DFT results

WC-type ZrSe
functional: r2SCAN
density: 7.023 g cm⁻³
mean NN distance: 2.749 Å
a-axis length: 3.580 Å
lattice constant c: 3.626 Å
⟨d⟩ from the Zr site to its 6 NNs: 2.749 Å

IrWO₅ (space group I4mm, no. 107)
functional: r2SCAN
N(E) within ~0.2 eV of EF: 0.389 states/eV per atom
degree of spin polarisation around EF: -56.73 %
largest local spin magnetic moment μ_spin: 1.131 Bohr magnetons

Cu₃NbS₂Te₂ (space group Cmm2, no. 35)
functional: PBEsol
shear modulus (VRH average): 26.34 GPa
VRH-averaged elastic modulus E: 65.40 GPa
isotropic Poisson ratio (VRH): 0.241
longitudinal acoustic velocity (polycrystalline average): 3.729 km s⁻¹
vt (polycrystal): 2.177 km s⁻¹

MoSeTe (space group Pm, no. 6)
functional: r²SCAN+D3(BJ)
lowest zone-center optical phonon frequency (negative if imaginary): 92.30 cm-1

ScAuCo₄ (space group F4̄3m, no. 216)
functional: SevenNet-l3i5 (machine-learned potential)
remark: without LO-TO splitting
top zone-centre optical mode: 289 cm-1

CsAgH₄N₂ (space group Pm, no. 6)
functional: PBEsol
density: 4.212 g cm⁻³
mean NN distance: 1.430 Å
a-axis length: 4.972 Å
unit-cell parameter b: 3.667 Å
lattice constant c: 6.014 Å
β (conventional cell): 101.2 deg

PbCd3S4 (space group Cm)
functional: HSE06
calculated E_gap: 2.02 eV

TiMoC (space group R3̄m, no. 166), lattice parameters set to TiNbC values
functional: HISS
N(E) within ~0.2 eV of EF: 0.584 states/eV per atom

ScZrSi₂P₂ (space group P4mm, no. 99)
functional: PBEsol
ΔHf: -0.79 eV atom⁻¹

Fe₂Ta₂Te₅Se (space group Pm, no. 6)
functional: rVV10
ΔHf: -0.22 eV atom⁻¹

Cd₃GeI₈ (space group R3̄m, no. 166)
functional: LDA
remark: doubtful: it includes the strain energy of another functional's geometry
mixing enthalpy with respect to R3̄m GeI₂ and R3̄m CdI₂: 4.195 meV atom⁻¹

YScInN₃ (space group P3m1, no. 156)
functional: LAK
remark: doubtful: it includes the strain energy of another functional's geometry
ΔHf: -1.28 eV atom⁻¹